Simulation summary

Within r2SCAN, a (1 1 6) slab of BePt$_6$IrTiSi (I4mm, #107) is found to have a surface formation energy of 2.05 J/m2. A (10-10) slab of Zn$_2$RbSb$_2$ (P-3m1, #164) was studied in r2SCAN, where its surface formation energy equals 0.35 J/m2. Within r2SCAN, a (0 0 1) slab of Be$_2$NiCo (P4/mmm, #123) (spin-paired calculation) is found to have a surface formation energy of 2.92 J/m2. A (0001) slab of Ga$_7$N$_6$ (R3m, #160) was studied in r2SCAN, where its surface formation energy equals 0.78 J/m2. A (1 2 1) slab of Pt$_4$La$_3$Li$_4$ (Immm, #71) was studied in r2SCAN, where its surface formation energy equals 0.89 J/m2. A (0 1 -1) slab of SnSc$_2$Ba$_2$S$_6$ (P-1, #2) was studied in r2SCAN, where its surface formation energy equals 0.43 J/m2. Within r2SCAN, a (0 2 1) slab of AlLiSi (Cmmm, #65) (remark: perhaps lowered by a distortion) is found to have a surface formation energy of 0.18 J/m2. A (1 1 0) slab of Nowotny–Juza lithium zinc phosphide was studied in r2SCAN, where its surface formation energy equals 0.67 J/m2. Within r2SCAN, a (1 0 0) slab of ordered Hf$_{0.5}$Zr$_{0.5}$Ru (Fm-3m, #225) is found to have a surface formation energy of 2.54 J/m2. A (1 0 0) slab of Al$_2$InSb$_3$ (Imm2, #44) was studied in r2SCAN+rVV10, where its surface formation energy equals 0.68 J/m2. The (001) surface of GdYAl2O6 (Pmn21) was studied in r2SCAN, where its surface formation energy equals 1.79 J/m2. A (11-23) slab of SnHfO$_3$ (R3m, #160) was studied in r2SCAN, where its surface formation energy equals 1.04 J/m2. A (2 1 0) slab of B2 W$_{0.5}$Mo$_{0.5}$ was studied in r2SCAN, where its surface formation energy equals 3.63 J/m2. Within r2SCAN, a (1 0 0) slab of Ga$_3$Co$_2$Mn$_5$V$_2$ (Immm, #71) is found to have a surface formation energy of 1.94 J/m2. A (01-14) slab of Sb$_3$AsSe$_5$S (P3m1, #156) was studied in r2SCAN+rVV10, where its surface formation energy equals 0.32 J/m2. A (3 0 1) slab of Ti$_3$Y$_2$O$_9$ (Pnma, #62) was studied in r2SCAN, where its surface formation energy equals 1.30 J/m2. Within r2SCAN, a (1 0 3) slab of In$_3$AuPt$_2$Zr$_3$Li$_2$ (I-4m2, #119) is found to have a surface formation energy of 1.49 J/m2. The (10-10) surface of V2GaC (P63/mmc) was studied in r2SCAN, where its surface formation energy equals 2.09 J/m2. The (001) surface of Fe2CoAl (Immm) was studied in r2SCAN, where its surface formation energy equals 2.34 J/m2. Within r2SCAN, a (1 1 0) slab of cubic perovskite CoCaH$_3$ is found to have a surface formation energy of 1.20 J/m2. Within r2SCAN, a (1 1 0) slab of ordered W$_{0.5}$Mo$_{0.5}$Si$_2$ (P4/mmm, #123) is found to have a surface formation energy of 2.37 J/m2. Within r2SCAN, the (112) surface of CoPtSi (Pnma) is found to have a surface formation energy of 1.62 J/m2. The (101) surface of WPt2 (Immm) was studied in r2SCAN, where its surface formation energy equals 2.21 J/m2. Within r2SCAN, a (20-25) slab of Sn$_3$La$_4$GeO$_{14}$ (R-3m, #166) (remark: may be polar) is found to have a surface formation energy of 1.36 J/m2.